- Zn at the Σ13 (320)[001] symmetric tilt grain boundary in fcc Cu, substituting for Cu 2.7 Å from the boundary plane, one solute atom per 0.69 nm²: r2SCAN (remark: this method missed its lab check) E_seg vs. substitutional solute in bulk Cu (E_seg < 0: segregation favored) -0.02 eV